| Formula | Theory | Remark | Reaction energy for separately adsorbed reactants and products [eV] |
|---|---|---|---|
| step from cyclo[CCCH$_{2}$CH$_{2}$CHCHCH$_{2}$CH]* and O* (initial state) to cyclo[CCCH$_{2}$CH$_{2}$CCHCH$_{2}$CH]* and OH* (final state) on the Rh(211) facet | rev-vdW-DF2 | not checked against measurements | 0.22 |
| the reaction CH3CO* → CH3* + CO* on Co(0001) | rev-vdW-DF2 | not checked against measurements | -0.58 |